{"compound": "C₃Hf₄MgN₂", "space_group": "R3̄m", "method": "r2SCAN", "ρ [g/cm³]": 11.09, "energy relative to the most stable decomposition products [meV atom⁻¹]": 34, "crystal binding energy relative to isolated atoms [eV per atom]": 7.25, "density of states at the Fermi level [per eV per atom]": 0.09}
{"compound": "O₁₆ReVW₂Zr₂", "space_group": "Pm", "method": "r2SCAN+rVV10", "ρ [g/cm³]": 5.59, "energy relative to the most stable decomposition products [meV atom⁻¹]": 52, "crystal binding energy relative to isolated atoms [eV per atom]": 6.54}
{"compound": "Sb", "space_group": "P3̄m1", "method": "r2SCAN+D4", "ρ [g/cm³]": 5.80, "density of states at the Fermi level [per eV per atom]": 0.166, "experiment": "Sb (A7, R-3m): density 6.62 g/cm³"}
{"compound": "AlB12C6N10", "space_group": "Pmm2", "method": "r2SCAN", "ρ [g/cm³]": 2.30, "energy relative to the most stable decomposition products [meV atom⁻¹]": 107, "crystal binding energy relative to isolated atoms [eV per atom]": 6.79, "density of states at the Fermi level [per eV per atom]": 0.02}